First-principles data

| formula | case | functional | remark | quadrupole coupling C_Q of ¹⁷O [MHz] |
|---|---|---|---|---|
| a-InGaZnO$_4$ model prepared by cooling at 3 K/ps | O atom (bonded to 1 In, 1 Ga and 1 Zn at 1.80 to 2.19 Å), sample 4, generated by quenching, no defect introduced | LAK on r2SCAN geometries | such values missed their lab check; a learned potential made the glass | -3.98 |
| amorphous oxide with a metal composition of In:Ga:Zn = 2:1:1 | O atom (bonded to 2 In and 2 Ga at 1.89 to 2.40 Å), sample 1, generated by quenching, no defect introduced | r2SCAN with semicore states | such values missed their lab check; a learned potential made the glass | 3.59 |